First-principles data

LaNiCu2(11-20) [R3m], 8.2 Å thick film
functional: GGA-PBEsol
work function: 3.63 eV

ordered In0.375Al0.625P0.75Sb0.25 [Cm], neutral missing antimony atom (next to 4 Al), supercell of 48 atoms
functional: r²SCAN
mean outward shift of the defect site's first shell of neighbours: -0.578 Å
largest shift of a host atom: 1.496 Å